DFT results

With DFT (LDA), we obtain for a Sn-for-In substitution (site 1 of 4) in triclinic ordered In0.5Ga0.5P0.25As0.75 in No. 1 (1 in 8) a calculated HOMO-LUMO gap of 0.000 eV.
With r2SCAN+rVV10, we obtain for monoclinic K2S2O5 in No. 11 a ΔEf of -1.8 eV/atom. When it is measured, the formation enthalpy is -1517.5 kJ/mol (K0_1 type, 298 K).
Calculations on a neutral Ge interstitial in orthorhombic GeSi8C in No. 44 (50-atom cell) with DFT-r2SCAN yield a maximum host-atom displacement of 2.308 Å.
With MGGAC, we obtain for wolframite-type ScTaO4 in P2/c a calculated maximum gap around the Fermi energy of 4.861 eV and a calculated HOMO-LUMO gap of 4.861 eV.
With rVV10, we obtain for a neutral Mo vacancy (next to 6 Se) in monoclinic TaMo3Se7Te in No. 8 (24-atom cell, from the pure elements) (remark: doubtful: it relaxed to a cell whose proportions differ from the given one's by over 8%) a formation enthalpy of 3.4 eV.
With DFT (LDA), we obtain for the (10-10) face of hexagonal cesium hydride (CsH) in No. 194 (7.4 Å film) a surface energy per unit area of 0.2 J m-2.
With DFT-r2SCAN, we obtain for a neutral F vacancy (next to 1 Cr) in orthorhombic Ag2CrGaF8 in No. 65 (24-atom cell) a maximum host-atom displacement of 0.272 Å.
With SevenNet-l3i5 (machine-learned potential), we obtain for a neutral Zr vacancy in monoclinic ZrWMoN2 in No. 9 (30-atom cell, from the pure elements) a formation enthalpy of 2.4 eV.
Calculations on a neutral Ti vacancy in tetragonal Ti2FeIr in No. 123 (32-atom cell) with DFT-PBEsol yield an average outward displacement of the defect's nearest neighbors of -0.022 Å and a maximum host-atom displacement of 0.148 Å.
Calculations on K2ThAu2Te4 in C2/m with DFT-PBEsol (remark: without LO-TO splitting) yield a highest-frequency Γ mode without LO–TO splitting of 153 cm^-1.
Calculations on rhombohedral HfInSe2 in No. 160 with SevenNet-l3i5 (machine-learned potential) yield a softest optical mode frequency at q = 0 (negative if unstable) of -30.26 cm^-1.
With DFT-PBEsol, we obtain for Sb substituting for Si in Ba2SiS4 in Ama2 (1 in 4) a ΔE_sub of 2.6 eV.
Calculations on monoclinic Li4Sc3InTe8 in No. 12 with DFT-PBEsol yield a cell volume per atom of 25 A^3/atom.
With DFT-PBEsol, we obtain for a neutral S vacancy (site 1 of 3) in triclinic PbSn2S3 in No. 2 (36-atom cell, from the pure elements) a formation enthalpy of 1.9 eV.
With DFT-PBEsol, we obtain for a neutral C vacancy in Ti2Nb3CN4 in P-6m2 (40-atom cell, from the pure elements) a formation enthalpy of 0.6 eV.
Calculations on Co substituting for Ti in TiS3 in P21/m (25% Co) with r2SCAN+rVV10 yield an a-axis length of 5.048 Å, a unit cell dimension b of 3.378 Å, a lattice constant c of 8.846 Å, a mean distance between the dopant and its 8 nearest neighbours of 2.524 Å and a per-atom volume change ΔV/V0 of 0.698 %.